{"formula": "Al4 As2 In6 N1 P7", "sg": "Pm", "xc": "PET-OMAD-S (machine-learned potential)", "maximum phonon frequency at Γ (simulation cell) [cm^-1]": 507.5}
{"formula": "platinum iron nickel silicide Pt2Fe2NiSi2", "sg": "Cm", "xc": "r2SCAN meta-GGA", "density ρ [g/cm³]": 11.36, "mean nearest-neighbour distance [Å]": 2.403, "a-axis lattice constant [Å]": 8.210, "b-axis lattice constant [Å]": 3.785, "cell length c [Å]": 6.013, "conventional unit-cell parameter β [deg]": 105.2}